Q: What does r²SCAN give for Gd2Pt (Pnma)?
A: The L* is 74, the CIELAB a* (+ red, − green) is 3, the CIELAB b* is 9 and the C* (CIELAB color) is 9.

Task: estimate the r²SCAN result for Rb₇Au₅O₂ (Immm).
Answer: m*_DOS (electrons) 0.43 mₑ, CB effective density of states at 300 K 7e+18 per cm³, energy difference between the first and second conduction bands 1.19 eV, hole eff. mass 3.6 mₑ, valence band DOS mass 5.3 mₑ and effective density of states in the valence band at 300 K 3.1e+20 per cm³

Q: What does r2SCAN shifted to the HSE06 gap give for TlAgBe₂F₆ (C2/c)?
A: The refractive index along the a axis at 589 nm is 1.57, the refractive index n_b at 589 nm is 1.63 and the refractive index along the c axis at 589 nm is 1.65.

Q: What does r2SCAN+U give for Na₂CoSi₄O₁₀ (P1̄)?
A: The B/G ratio is 1.51, the compressional wave velocity is 5.99 km s⁻¹, the sound velocity v_T (shear mode) is 3.55 km s⁻¹, the average speed of sound is 3.93 km s⁻¹, the Debye temperature is 501 K and the minimal lattice thermal conductivity (k_min) is 1.3 W/(m·K).